Computed values

At the r2SCAN meta-GGA level, amorphous hafnium titanium strontium oxide (Ti/(Hf+Ti+Sr) = 0.27, Sr/(Hf+Ti+Sr) = 0.21) (remark: a learned potential made the glass) shows an ε_s of 19.1.
At the r2SCAN+rVV10 level, amorphous tantalum scandium oxide (Sc/(Ta+Sc) = 0.08) (remark: a learned potential made the glass) shows a density of 7.189 g cm⁻³, a tensile modulus of 80.6 GPa, an average cation coordination number of 5.57, a bond length averaged over all bonds of 1.963 Å and an energy of formation of -3.07 eV per atom.